DFT results

Within r²SCAN, substitutional Mn on Ni sites at the NiAl(110)/3C-SiC(111) interface (Si-terminated SiC) (energetically preferred site, 1.16 nm² of interface per solute atom, 10:14 surface cells matched at 10.9°, mismatch strain of 1.4% and -0.6% taken up by SiC) (remark: an idealized interface, with no sites tried inside the SiC) is found to have a minimum Mn-C distance from the solute of 2.39 Å, a minimum Mn-Al distance from the solute of 2.56 Å, a minimum Mn-Si distance from the solute of 2.58 Å, a minimum Mn-Ni distance from the solute of 2.81 Å, a net Bader charge of the Mn solute of -0.08 e and a Hirshfeld-partitioned magnetic moment of solute Mn of 3.12 μ_B.